{"formula": "a-InGaZnO4 obtained at a quenching rate of 270 K ps⁻¹", "case": "In atom (bonded to 6 O; to 5 O without the defect; 2.71 Å from the defect) at interstitial H (charge -1; as a hydroxyl; nearest metals Zn at 2.6 Å, In at 2.6 Å, In at 2.7 Å, Ga at 3.0 Å and In at 3.4 Å)", "xc": "LAK on r²SCAN geometries", "remark": "such values missed their lab check, which had only other elements; a learned potential made the glass; metals trap two of the electrons, and in HSE06 such forms are almost never as stable as charge +1", "quadrupole coupling C_Q of ¹¹⁵In [MHz]": 246}
{"formula": "amorphous In-Ga oxide (In:Ga = 3:1)", "case": "In atom (bonded to 6 O; to 5 O without the defect; 3.79 Å from the defect) at an O vacancy holding two H (charge 0; as two H on metals; the missing O was bonded to 3 In; nearest metals In at 1.9 Å, In at 2.1 Å, In at 2.1 Å, In at 3.7 Å and In at 3.7 Å)", "xc": "HSE06 on r²SCAN geometries", "remark": "such values missed their lab check, which had only other elements; a learned potential made the glass", "quadrupole coupling C_Q of ¹¹⁵In [MHz]": -385}